Compound & Space group & Case & Method & Calculated VBM–CBM gap [eV] & measured \\
\hline
In₂CS & P3m1, No. 156 & - & DFT-HSE06 & 0.47 & - \\
dilithium sulfide & P4₂/mnm, No. 136 & - & PBE0@PBE & 4.45 & - \\
In2GeSiO7 & Cm & +1.5% biaxial strain in the (100) plane & GW (G₀W₀@PBE) & 3.83 & - \\
ordered In₀.₂₅Ga₀.₂₅Al₀.₅N & Pm, No. 6 & - & HSE06@PBE & 2.88 & - \\
intermetallic Fe₂PtPd & Pmmm, No. 47 & - & rSCAN & 0.00 & - \\
calcium bismuth chloride Ca₃BiCl₃ & Pm3̄m, No. 221 & - & HSE06@PBE & 2.72 & - \\
InGa3TeSe3 & P3m1 & +3.6% shear strain between [1-100] and [11-20] & GW (G₀W₀@PBEsol) & 0.75 & - \\
ordered W₀.₇₅Mo₀.₂₅O₃ & P4, No. 75 & - & AM05 & 0.53 & - \\
GeTi₃O₈ & P4̄m2, No. 115 & on the lattice of HfTi3O8 & GW (G₀W₀@PBEsol) & 3.63 & - \\
ilmenite-type zinc metatitanate & - & - & DFT-PBEsol & 3.03 & band gap 3.1 eV \\
lithium metathioborate & R3m, No. 160 & at 6 GPa & mBJ & 1.45 & - \\
ordered MoSe₀.₅Te₁.₅ & Pm, No. 6 & +1% biaxial strain in the (001) plane & DFT (LDA) & 0.00 & - \\